{"formula": "silanol-terminated alpha-quartz SiO2(0001) (9.7 OH nm⁻², all geminal)", "case": "ordered monolayer of the silanetriol C11H24O3Si (O-H* + R-Si(OH)3 → O-Si(OH)2R* + H2O, R = undec-10-enyl), 4.87 molecules per nm², 1 per cell", "xc": "optB88-vdW on rev-vdW-DF2 geometries", "remark": "this kind of calculation missed its lab check; such changes were mostly too negative; the silanes aren't cross-linked; includes a rearrangement of the surface", "work function change upon coating (vacuum level shift, no band bending) [eV]": -1.02}
{"formula": "HNMe2 adsorbed on bare TiN(111), ending in Ti", "case": "coverage 1.08 per nm², intact", "xc": "r2SCAN+rVV10", "remark": "the slab's magnetism is unchecked; the slab's magnetism is probably much exaggerated; at best metastable, as a reacted form is lower in r2SCAN+rVV10", "surface deformation energy [eV]": 0.06, "adsorbate strain energy (distortion/interaction analysis) [eV]": 0.03, "interaction energy between the deformed adsorbate and the deformed surface [eV]": -1.40, "non-local van der Waals contribution to the adsorption energy [eV]": -0.30}
{"formula": "perovskite-type BaZrO3", "case": "(111) film at 0% biaxial strain, space group C2/m", "xc": "DD-PBE0 on r2SCAN+rVV10 geometries", "remark": "not checked against measurements; its symmetry isn't settled", "calculated band gap E_g [eV]": 5.07}
{"formula": "clean Cu(111)", "case": "reaction Hf(NEtMe)4 → C12H31HfN4* + H* (by C-H scission; Hf(NEtMe)4 = tetrakis(ethylmethylamido)hafnium) at a full inhibitor layer of ethanol (bound by EtOH → C2H5O* + ½ H2; 4.7 per nm²), less one molecule per cell,, 1.48 nm² cell, gas at 10 Pa", "xc": "transition-state theory on r2SCAN+rVV10", "remark": "not checked against measurements; a product has no bond to the surface, and might desorb; assumes that the H is carried off; with estimated vibrations", "common logarithm of the net per-site reaction rate in s⁻¹ at 150 °C, competition from other reactions ignored": -6.2, "common logarithm of the net per-site reaction rate in s⁻¹ at 250 °C, competition from other reactions ignored": -5.9, "common logarithm of the net per-site reaction rate in s⁻¹ at 350 °C, competition from other reactions ignored": -5.6}
{"formula": "gas-phase reaction ReO3(OiPr) → ReO3 + OiPr", "xc": "a collision-limit estimate on ωB97M(2)//PBE0-D3(BJ)", "remark": "not checked against measurements", "maximum possible log10 k∞ at 200 °C, k∞ in s⁻¹": -27.0, "maximum possible log10 k∞ at 300 °C, k∞ in s⁻¹": -18.9, "maximum possible log10 k∞ at 400 °C, k∞ in s⁻¹": -13.2}
{"formula": "bare Ru(0001)", "case": "reaction [C2H3O2]* + AlMe2(OiPr) → Me* + [C2H3O2]AlMe(OiPr)* (AlMe2(OiPr) = isopropoxodimethylaluminium) at a full inhibitor layer of acetic acid (bound by AcOH → C2H3O2* + ½ H2; 7.6 per nm²), less one molecule per cell,, 1.57 nm² cell, gas at 10 Pa", "xc": "transition-state theory on rev-vdW-DF2//r2SCAN+rVV10", "remark": "not checked against measurements; the product can fall back, so it assumes a further step that takes 1 s; with estimated vibrations", "common logarithm of the net per-site reaction rate in s⁻¹ at 150 °C, competition from other reactions ignored": 0.7, "common logarithm of the net per-site reaction rate in s⁻¹ at 250 °C, competition from other reactions ignored": -0.2, "common logarithm of the net per-site reaction rate in s⁻¹ at 350 °C, competition from other reactions ignored": -2.3}
{"formula": "amorphous In-Ga-Zn oxide (In:Ga:Zn = 1:3:2)", "case": "interstitial H (charge 0; as H on metal; nearest metals Zn at 1.8 Å, Ga at 1.9 Å, Ga at 2.8 Å, Ga at 2.8 Å and Zn at 3.1 Å)", "xc": "HSE06 on r2SCAN geometries", "remark": "not checked against measurements; a learned potential made the glass; this form is never the stable one in HSE06", "rms EPR linewidth ΔB_rms (whole pattern, In, Ga and H hyperfine structure) [mT]": 18.1, "overall ESR hyperfine broadening from In, Ga and H nuclei (standard deviation σ, single dominant nucleus excluded) [mT]": 10.0, "spin participation ratio (as a fraction of a cell of about 170 atoms)": 0.031}
{"formula": "amorphous InGaZnO_x (In/Ga/Zn molar ratio 4/2/3)", "case": "O atom (bonded to 2 Ga and 1 Zn; 2.85 Å from the defect) at an O vacancy holding one H (charge -1; as H on metal; the missing O was bonded to 2 In and 1 Ga; nearest metals In at 1.9 Å, In at 2.1 Å, Ga at 2.9 Å, In at 3.1 Å and Ga at 3.2 Å)", "xc": "LAK on r2SCAN geometries", "remark": "such values missed their lab check; a learned potential made the glass; it may ionize in a larger cell; metals trap two of the electrons, and in HSE06 such forms are almost never as stable as charge +1; includes a lasting rearrangement of the glass", "electric quadrupole coupling constant C_Q of the O-17 nucleus [MHz]": 5.11}